Computed values

polar orthorhombic (Pca21) ZrO2 with Y on 6.25% of the cation sites and Ta on 6.25% of the cation sites (stress-free, one quasi-random Zr28Y2Ta2O64 cell) was studied in DFT (r2SCAN) (remark: not checked against measurements), where its mean high-frequency relative permittivity equals 5.02.

Within DFT (r2SCAN), monoclinic Y:HfO2 (space group P21/c) with 6.25% Y on the cation sublattice, 1.56% compensating vacancies on the O sublattice and sequential dopant filling of adjacent cation layers perpendicular to the polar phase's c axis (stress-free, Hf30Y2O63 cell) (remark: not checked against measurements) is found to have a mean high-frequency relative permittivity of 4.48.

monoclinic HfO2, space group P21/c, doped with indium (18.8% of cation sites) and containing 4.69% compensating oxygen vacancies (stress-free, one quasi-random Hf26In6O61 cell) was studied in DFT (LDA) (remark: not checked against measurements), where its mean high-frequency relative permittivity equals 4.84.

Within DFT (r2SCAN), ZrO2, tetragonal, S.G. P42/nmc, 3.12% of cation sites occupied by Te (stress-free, one quasi-random Zr31TeO64 cell) (remark: not checked against measurements) is found to have a mean high-frequency relative permittivity of 5.13.